- B interstitial near the amorphous Al2O3/amorphous InGaZn4O7 interface, on the a-InGaZn4O7 side, 1.2 Å from interface 1, bonds to O: 3 at charge +3, 3 at charge +1: TASK (remark: one site in one model; one charge is only metastable; the glass itself may hold the carrier; includes a wider rearrangement of the stack; not converged with the cell's size; its depth differs with its charge; the same calculation in HSE06 missed its lab check) ε(+3/+1) − E_VBM, a-InGaZn4O7 2.49 eV
- interstitial C near the interface of amorphous HfO2 on amorphous InGaZn4O7, 1.1 Å into the amorphous InGaZn4O7 from interface 2, bonded to 3 O at charge +4, bonded to 1 In + 2 O at charge 0: r2SCAN (remark: one site in one model; a metastable level in HSE06; the glass itself may hold the carrier; its depth differs with its charge; the same calculation in HSE06 missed its lab check) ε(+3/+2) − E_VBM, a-InGaZn4O7 1.21 eV